A Ti dopant on a Ta site in Ir2Ta [Pnma] (1 in 8) was studied in PET-OMat-S (machine-learned potential), where its substitution energy E_sub equals -0.44 eV.